{"compound": "Hf5TiMo2Ga4", "space_group": "Cm", "method": "r2SCAN+SOC", "formation enthalpy [eV atom⁻¹]": -0.44}
{"compound": "Ca3 Fe1 Nb2 O9", "space_group": "P-3m1", "method": "r2SCAN", "V/N [Å³/atom]": 12.4}
{"compound": "Ba2 F1 O3 Sc1", "space_group": "P4/nmm", "system": "uniaxially strained by -0.8% along [001]", "method": "PBEsol", "lowest optical phonon frequency at Γ (imaginary shown as negative) [1/cm]": 44.90}
{"compound": "Co4 Ni1 Ru3", "space_group": "C222", "method": "PET-OMat-S (machine-learned potential)", "V/N [Å³/atom]": 11.9}
{"compound": "Zn2AlBiO6", "space_group": "R3", "system": "-1% biaxial strain in the (11-20) plane", "method": "r2SCAN", "unit-cell parameter c [Å]": 13.80, "mass per unit volume [g/cm³]": 7.183, "⟨dNN⟩ [Å]": 1.951, "distance from zinc to the closest atom in its first coordination shell [Å]": 1.992, "strain component in the direction normal to (11-20) [%]": 0.792}
{"compound": "Ba2 Ca1 Se3", "space_group": "P-3m1", "method": "HSE06", "calculated energy gap [eV]": 2.77}
{"compound": "SrSnO3", "space_group": "Cmcm", "method": "evGW@r2SCAN", "calculated energy gap [eV]": 4.82, "experiment": "SrSnO3 (perovskite, Pnma): optical gap 4.06 eV"}
{"compound": "La1 O6 Pb1 Sb1", "space_group": "P312", "system": "under an applied pressure of 15 GPa", "method": "HSE06", "calculated energy gap [eV]": 4.11}
{"compound": "S1 Se2 Sr3", "space_group": "P-3m1", "method": "HSE06", "calculated energy gap [eV]": 3.16}
{"compound": "Au1 C2 Ca1", "space_group": "Amm2", "method": "HSE06", "calculated energy gap [eV]": 0.00}
{"compound": "Al3 Au1 Rh2 Zr3", "space_group": "P-62m", "method": "HSE06", "formation enthalpy [eV atom⁻¹]": -0.92}
{"compound": "Ge8 Pb1 Sn3", "space_group": "P3m1", "system": "-2.25% (11-20) biaxial strain, out-of-plane dimension fixed", "method": "GFN1-xTB (tight binding)", "remark": "without LO-TO splitting", "top zone-centre optical mode [1/cm]": 257}
{"compound": "Br2 Ca1 Cl4 Sb1 Tl1", "space_group": "C2", "system": "uniaxially strained by +3% along [001], zero transverse strain", "method": "PBEsol", "remark": "without LO-TO splitting", "top zone-centre optical mode [1/cm]": 233}
{"compound": "As1 Na2 O4 Y1", "space_group": "P2/m", "method": "r2SCANh", "calculated smallest valence-to-conduction band gap at the same k-point [eV]": 2.871}
{"compound": "B2Al4P5As", "space_group": "P3m1", "method": "r2SCANh", "calculated smallest valence-to-conduction band gap at the same k-point [eV]": 1.563}
{"compound": "SrLaAg2Sn2", "space_group": "P-3m1", "method": "PBEsol", "elastic constant C33 [GPa]": 52.59, "elastic constant C44 [GPa]": 27.24, "intraband plasma frequency ωp (isotropic average) [eV]": 3.083, "basal-plane Drude plasma energy ħω_p [eV]": 3.191, "c-axis Drude plasma frequency [eV]": 2.855, "bulk resistivity × MFP, directional mean [10⁻¹⁶ Ω m²]": 24.93}
{"compound": "1T-TaSe₂", "space_group": "P-3m1", "system": "uniaxially strained by +1% along [1-100]", "method": "r2SCAN+D3(BJ)", "mean strain normal to the load axis [%]": -0.198}
{"compound": "Ge1 Nb1 Pt1", "space_group": "P2₁/m", "method": "PBEsol", "V/N [Å³/atom]": 15.9}
{"compound": "As2 Ba1 Cu1 Nb1", "space_group": "I-4m2", "method": "PBEsol", "ρ0λ within the basal plane [10⁻¹⁶ Ω m²]": 14.42, "ρλ product along [001] [10⁻¹⁶ Ω m²]": 38.36, "VRH Poisson's ratio": 0.299, "speed of sound (longitudinal, polycrystalline) [km s⁻¹]": 4.111, "transverse elastic wave velocity in the polycrystal [km s⁻¹]": 2.203, "Debye temperature ΘD from the average sound velocity [K]": 261.9}
{"compound": "Al1 Mo2 Ru1", "space_group": "Immm", "method": "MS0", "V/N [Å³/atom]": 14.5}
{"compound": "Be1 O1", "space_group": "P4₂/mnm", "system": "uniaxially strained by +2% along [110], zero transverse strain", "method": "MS0", "calculated smallest valence-to-conduction band gap at the same k-point [eV]": 8.068, "experiment": "unstrained Be1 O1 (P63mc): band gap 10.4 eV"}
{"compound": "As1 Ru1 Ta1", "space_group": "F-43m", "system": "-1.5% (111) biaxial strain", "method": "B3PW91", "calculated energy gap [eV]": 1.71}
{"compound": "HfTi2SiO8", "space_group": "Cmm2", "method": "PBEsol0", "calculated smallest valence-to-conduction band gap at the same k-point [eV]": 4.113}
{"compound": "AgInCl4", "space_group": "I-4", "system": "at 6 GPa", "method": "DD-r2SCANH", "calculated smallest valence-to-conduction band gap at the same k-point [eV]": 4.782}